Computed values

monoclinic Sr₂Ge₃O₈ (space group No. 12) | GW (G0W0 from HSE06) | theoretical band gap: 5.62 eV